Computed values

Si0.25Ge0.75/Si0.125Ge0.84375Sn0.03125 (substrate: Si0.25Ge0.75(001))
functional: HSE06 with spin–orbit coupling
electron barrier from the first layer into the second: 0.045 eV
hole barrier from the first layer into the second: -0.202 eV
calculated first layer's gap: 0.925 eV
calculated second layer's gap: 0.768 eV